DFT results

Task: estimate the r2SCAN+rVV10 result for a surface Ta atom (bonded to 5 N, and to O and C of the adsorbate; 0.6 Å below the adsorbate-free surface's top heavy atom; one of 2 alike) beside intact adsorbed Mo(CO)6 on bare cubic TaN(100), distorted (coverage 0.65 per nm²) (remark: the thin slab distorts; the surface is metastable, as it has a lower form).
Answer: shortest bond length Ta-N 2.21 Å, longest bond length Ta-N 2.28 Å, bond length Ta-O (to the adsorbate) 2.10 Å and bond length Ta-C (to the adsorbate) 2.47 Å

Q: What does r2SCAN with HSE06 band edges + a polaron self-interaction correction give for a lanthanum atom occupying a gallium lattice site in α-Ga2O3 [R-3c] (remark: such peaks were too low in GaN)?
A: The emission peak if radiative (electron capture at charge +1) is 2.31 eV.

Q: What does HSE06 on r2SCAN geometries give for an O atom (neighbours Ga at 1.82 Å (which has 3 O), In at 2.08 Å (5 O), In at 2.14 Å (6 O); 3.2 Å from the defect) at an O vacancy holding one H (charge 0; as H on metal; the missing O was bonded to 1 In, 1 Ga and 1 Zn; nearest metals Zn at 1.8 Å, Ga at 1.8 Å, In at 2.5 Å, Ga at 3.1 Å and Zn at 3.2 Å) in amorphous 1:3:2 indium-gallium-zinc oxide (remark: not checked against measurements; a learned potential made the glass; this form is never the stable one in HSE06)?
A: The isotropic ¹⁷O hyperfine coupling is -47.1 MHz, the principal ¹⁷O hyperfine value (smallest in size) is -37.8 MHz, the principal ¹⁷O hyperfine value (middle in size) is -38.2 MHz and the principal ¹⁷O hyperfine value (largest in size) is -65.3 MHz.

Task: estimate the LDA result for Sc-doped t-HfO2 (P42/nmc) with 6.25% cation substitution, 1.56% charge-compensating and 1.56% uncompensated O vacancies per O site (unstressed, disorder represented by a single Hf30Sc2O62 quasirandom cell) (remark: the same calculation in r2SCAN+rVV10 missed its lab check; the tetragonal cell is distorted, and is tetragonal only on average).
Answer: energy relative to the polar Pca21 phase 38.0 meV per formula unit

Task: estimate the LAK on r2SCAN geometries result for a Zn atom (bonded to 4 O; 3.60 Å from the defect) at interstitial H (charge -1; as a hydroxyl; nearest metals Ga at 2.4 Å, Zn at 2.5 Å, Ga at 2.5 Å, Zn at 2.7 Å and Zn at 2.8 Å) in amorphous InGaZnO4 quenched at 3 K/ps (remark: such values missed their lab check; a learned potential made the glass; it may ionize in a larger cell; metals trap two of the electrons, and in HSE06 such forms are almost never as stable as charge +1; includes a lasting rearrangement of the glass).
Answer: quadrupole coupling C_Q of ⁶⁷Zn 12.4 MHz

Task: estimate the RPBE//r2SCAN+rVV10 result for the reaction SiHCl* → Si* + HCl(g) (elimination from an adsorbed fragment; the group's Cl leaves with one of its own H atoms) bridging neighbouring atoms of two dimers in one row (Si and Si) on otherwise bare Si(001)-(2×1) (periodic surface cell, 2.36 nm²) (remark: not checked against measurements; a state with two lone dangling bonds may have a lower, spin-polarized form).
Answer: reaction energy (to the separated products) 1.62 eV

Task: estimate the B3LYP-D4/C-PCM result for the first transition state in the aqueous cleavage of the Si-H bond of Si(OSiH3)3-H (a cluster model of silicon's native oxide) by HF with HCl (3 further explicit waters, etchant at 1 mol/L, its parts already together, associative path; at this point: Si-F forms and 3 H transfers).
Answer: Si-H distance (bond to the leaving group) 1.459 Å, magnitude of the imaginary frequency 216 cm-1, Si-F distance (forming bond) 2.187 Å and angle between the forming bond and the bond to the leaving group 78 degrees

Q: What does HSE06 give for an yttrium atom occupying an aluminum lattice site in ordered Sc0.125Al0.875N [Cm] (ordered compound, not a random alloy, Wyckoff site 2a, 4 × N at d_avg = 1.91 Å) (remark: this charge state isn't settled)?
A: The distance from the Y atom to its nearest neighbour, N (charge 0) is 2.17 Å and the displacement of the Y atom from the lattice site (charge 0) is 0.06 Å.

Q: What does r2SCAN + a Boltzmann size-effect model give for Ni2Si [Pnma] ((011) top surface, current along [100], single crystal with fully diffuse surfaces) (remark: not checked against measurements; its bulk resistivity comes from a calculation that missed its lab check)?
A: The thin-film resistivity at 295 K (5 nm thick) is 26.8 μΩ cm, the thin-film resistivity at 295 K (10 nm thick) is 22.3 μΩ cm and the thin-film resistivity at 295 K (20 nm thick) is 19.8 μΩ cm.

Task: estimate the r²SCAN result for a carbon atom occupying an oxygen lattice site in bixbyite In2O3 [Ia-3] (relaxed off-site C, interstitial–vacancy-like configuration, defect charge +4) (remark: rough, as an atom is too loosely held to be harmonic).
Answer: on-site force constant of C (softest direction) 7.9 eV/Å², on-site force constant of C (intermediate direction) 45.9 eV/Å² and on-site force constant of C (stiffest direction) 55.1 eV/Å²

Task: estimate the binary-encounter-Bethe (BEB) theory on Hartree-Fock orbitals with an ωB97M-V threshold result for gaseous SeO3 (name: selenium trioxide) (remark: not checked against measurements).
Answer: total electron-impact ionization cross section at 200 eV 5.77 Å², total electron-impact ionization cross section at 500 eV 3.63 Å² and total electron-impact ionization cross section at 1000 eV 2.26 Å²

Task: estimate the GGA-PBEsol result for orthorhombic Pca2₁ Hf0.5Zr0.5O2 ((101) film with ε_xx = ε_yy = -1% in the film plane, one quasirandom Hf16Zr16O64 supercell, monodomain, index 1 for the long axis, index 3 for the polarization direction relative to fluorite) (remark: not checked against measurements).
Answer: elastic constant C11 402 GPa, elastic constant C22 385 GPa, elastic constant C33 378 GPa, elastic constant C23 132 GPa, elastic constant C13 125 GPa and elastic constant C12 166 GPa

Q: What does RPBE//r2SCAN+rVV10 give for the etch step *RhBr2 + *Br → RhBr3(g) (the Rh is an adatom, and takes Br from the terrace) on Rh(111) with 1.0 Br/nm² on the terrace (0.99 nm^2 surface supercell) (remark: not checked against measurements; its electronic state is in doubt; r2SCAN+rVV10's magnetism here may be an artefact)?
A: The reaction energy (to the adsorbed product in its lowest form found) is 0.21 eV.

Task: estimate the optB88-vdW//rev-vdW-DF2 result for the cleavage of adsorbed SiCl3I into adsorbed SiCl2I and one Cl adatom on the Si-terminated (021) face of TiSi2 in the C49 structure (lattice constants ordered a < c < b) (remark: not checked against measurements; the surface itself rearranges; a bond is so stretched that an adsorbate may be little more than its pieces).
Answer: reaction energy (each species adsorbed separately) -1.22 eV

Task: estimate the r²SCAN result for a free-standing 0.62 nm thick (111) film of Cu [Fm-3m] (slab of 3 atomic layers, ordered Cl adlayer (9 atoms/nm²) on the top surface, 300 K, transport along [10-1]) (remark: not checked against measurements; the adsorbed atoms are so close that they probably repel and overlap).
Answer: ballistic conductance per width 6.90 G₀/nm, ballistic conductance per cross-sectional area 0.863 ×10¹⁵ S/m², ratio to the bulk's ballistic conductance per area 0.735, ratio to the bulk's conductivity (at the same constant relaxation time) 0.530 and ratio to the clean film's ballistic conductance (along the same crystal direction) 0.663

Q: What does r2SCAN-D4//ωB97X-D3(BJ) give for the gas-phase dissociative ionization e⁻ + GeMe2(SiH3) → GeMe2 + SiH3⁺ + 2 e⁻ (remark: not checked against measurements; a structure keeps a stray imaginary mode)?
A: The thermochemical threshold energy at 0 K is 10.33 eV.

Q: What does r²SCAN give for titanium substituted for silicon at the (110) twin boundary in MnP-structured NiSi (Si substitutional site, 3.3 Å off the boundary plane, 1 solute/0.68 nm²) (remark: not checked against measurements)?
A: The segregation energy from a substitutional site in bulk NiSi (negative if bound) is -0.26 eV.

Task: estimate the LAK on r2SCAN geometries result for an O atom (bonded to 2 In and 1 Ga; 2.85 Å from the defect) at an O vacancy (charge 0; the missing O was bonded to 3 In and 1 Zn; nearest metals In at 1.8 Å, Zn at 1.8 Å, In at 2.5 Å, In at 3.1 Å and Zn at 3.6 Å) in amorphous In-Ga-Zn oxide (In:Ga:Zn = 4:2:3) (remark: such values missed their lab check; a learned potential made the glass).
Answer: quadrupole coupling C_Q of ¹⁷O 3.91 MHz

Q: What does PBE0-D3(BJ)//ωB97X-D3(BJ) give for the reaction TaCl(g) → Ta(g) + Cl(g) (remark: not checked against measurements; a ground state's spin is unsure; an atom's spin-orbit lowering may be too small)?
A: The bond dissociation energy at 0 K is 4.33 eV.

Task: estimate the PBEsol ΔSCF on r2SCAN+rVV10 geometries result for an F atom (bonded to Mo, and to 2 W of the surface) of intact adsorbed MoF6 on pristine tungsten (110) substrate (adsorbate coverage of 0.88 per nm²) (remark: its lab check passed, but had no case like this; partly dissociated, with a bond stretched by over 18%; at best metastable, as a reacted form is lower).
Answer: core-level F 1s binding energy (from the Fermi level, calibrated to one measured line) 684.98 eV

Q: What does r²SCAN give for the symmetric [010] tilt grain boundary on the (301) plane in rutile SnO2 (remark: not checked against measurements)?
A: The work of separation to the crystal's plain, relaxed faces is 3.06 J/m² and the work of cleaving the perfect crystal on the boundary's planes is 3.43 J/m².

Q: What does PBE0-D3(BJ)/SMD//B3LYP-D4 give for aqueous-phase Si–Ge bond scission in the SiGe model cluster Si(GeH3)(OH)2-GeH3 by H2O with the assistance of F⁻ (microsolvated by 3 additional H2O, c(etchant) = 1 mol/L, direct path without an adduct) (remark: this method missed its lab check)?
A: The Gibbs energy of the reactant complex relative to the separated reactants (25 °C) is 8.7 kJ/mol, the Gibbs energy of the first transition state relative to the separated reactants (Si-O forms, Si-Ge breaks and H transfer, 25 °C) is 62.4 kJ/mol, the Gibbs energy of the intermediate relative to the separated reactants (with the bond broken and a new group on the center, 25 °C) is 25.0 kJ/mol, the Gibbs energy of the second transition state relative to the separated reactants (H transfer, 25 °C) is 25.8 kJ/mol and the Gibbs energy of the product complex relative to the separated reactants (25 °C) is -73.1 kJ/mol.

Task: estimate the transition-state theory on r2SCAN+rVV10 result for the reaction [C2H3O2]* + RuCp2 → C5H5* + [C2H3O2]Ru(C5H5) (RuCp2 = bis(cyclopentadienyl)ruthenium) at a full inhibitor layer of acetic acid (bound by AcOH + NH2* → C2H3O2* + NH3; 4.3 per nm²) on amorphous Si3N4 with 4.3 NH2 and 4.3 NH per nm² (1.16 nm² cell, gas at 10 Pa) (remark: not checked against measurements; from a constrained structure, not a true saddle; its edge-sharing tetrahedra may be unusually reactive; one patch of a glass that a learned potential made; the final products' energy is unknown; the slab has a lower form; with estimated vibrations).
Answer: log10 of the net rate per site in s⁻¹, ignoring competing reactions (150 °C) -49.4, log10 of the net rate per site in s⁻¹, ignoring competing reactions (250 °C) -40.1 and log10 of the net rate per site in s⁻¹, ignoring competing reactions (350 °C) -33.7

Task: estimate the ωB97M-V/SMD//B3LYP-D4 result for the fourth transition state in the aqueous cleavage of the Hf-O bond of Hf(OH)3-OHf(OH)3 (a cluster model of HfO2) by H2PO4⁻ (3 further explicit waters, etchant at 1 mol/L, a path on which the metal first binds the new group; at this point: Hf-O breaks).
Answer: Hf-O Wiberg bond order (bond to the leaving group) 0.05, intrinsic atomic orbital charge on the central Hf 1.78 e and intrinsic atomic orbital charge on the leaving O -0.85 e

Task: estimate the HSE06 result for Ba,Ta-codoped polar orthorhombic Hf0.5Zr0.5O2 (Pca2₁) with 6.25% Ba and 12.5% Ta on the cation sites (zero stress, single Hf13Zr13Ta4Ba2O64 SQS, single domain, axis 1 ∥ long axis, axis 3 ∥ P (fluorite reference)) (remark: not checked against measurements).
Answer: elastic constant C44 85 GPa, elastic constant C55 63 GPa and elastic constant C66 101 GPa

Task: estimate the DD-r2SCAN result for a gallium atom occupying a silicon lattice site in quartz (SiO2) [P3_221] (global-minimum configuration found for each charge state) (remark: not checked against measurements).
Answer: lowest principal value of the elastic dipole (positive if it expands the crystal) (charge -1, Fermi level at the valence band top) 0.4 eV, middle principal value of the elastic dipole (positive if it expands the crystal) (charge -1, Fermi level at the valence band top) 1.2 eV and highest principal value of the elastic dipole (positive if it expands the crystal) (charge -1, Fermi level at the valence band top) 4.9 eV

Q: What does scalar-relativistic MP2 give for an isolated pair of neutral Ga and Sb atoms (lowest electronic state found, head-on collision, by centre-of-mass energy) (remark: not checked against measurements)?
A: The distance of closest approach (at 1 eV) is 1.926 Å, the distance of closest approach (at 3 eV) is 1.811 Å, the distance of closest approach (at 10 eV) is 1.609 Å, the distance of closest approach (at 30 eV) is 1.376 Å, the distance of closest approach (at 100 eV) is 1.111 Å and the distance of closest approach (at 300 eV) is 0.886 Å.

Task: estimate the HSE06 on r2SCAN+rVV10 geometries result for a (0001)-cut slab of B4 (wurtzite, P63mc) ZnO with 3 cationic layers and vacuum on both sides (2×2 in-plane cell, positive termination decorated with F⁻ and negative termination with H⁺, 2 of each per 36 Å²) (remark: not checked against measurements).
Answer: surface energy (mean of both faces, relative to the crystal and free HF at 0 K) 0.27 J/m² and energy relative to the bulk wurtzite (P63mc) phase and free HF at 0 K 101.3 meV per cation

Task: estimate the r2SCAN+rVV10 result for pristine GaAs(110) after adsorption of 8.9 HF/nm² (1.35 nm^2 surface supercell) (remark: this method missed its lab check on level shifts).
Answer: shift of the vacuum level from the unmodified surface (against the potential deep in the slab) 1.00 eV

Q: What does r2SCAN+rVV10 give for the reaction GeH2* → GeH* + H* (decomposition of an adsorbed fragment; the group's H moves to a surface Si atom that is two bonds from its site) bridging the two atoms of one dimer (Si and Si) on Si0.5Ge0.5(001)-(2×1) at the Si in-plane lattice parameter (ε = −2.0%), otherwise clean (periodic surface cell, 2.36 nm²) (remark: this method missed its lab check on barriers; one random arrangement of the alloy)?
A: The activation barrier is 0.85 eV and the reverse barrier is 1.02 eV.

Task: estimate the rev-vdW-DF2 result for the reaction of adsorbed cyclo[C(CHCH2)CHCHCHCH] with adsorbed O to adsorbed cyclo[C(CHCH)CHCHCHCH] and OH on Mo(110).
Answer: C-H distance in the transition state (breaking bond) 1.57 Å, H-O distance in the transition state (forming bond) 1.21 Å, magnitude of the transition state's imaginary frequency (rigid slab) 1388 cm-1, net Bader charge on the adsorbate in the transition state -2.29 e and zero-point correction to the forward barrier -0.13 eV

Task: estimate the DD-r2SCAN result for a nickel atom occupying an aluminum lattice site in wurtzite AlN [P6_3mc] (net magnetization 2 μB (q = -1), 1 μB (q = -2)).
Answer: mass-weighted displacement ΔQ between the charge states (-1/-2) 1.16 amu^½ Å and largest displacement of an atom between the charge states (-1/-2) 0.13 Å